| compound | symmetry | system | method | mean atomic volume [Å³ per atom] |
|---|---|---|---|---|
| O8 Si1 Sn1 Zn4 | I4̄ | -0.5% biaxial strain in the (110) plane | GGA-PBEsol | 12.2 |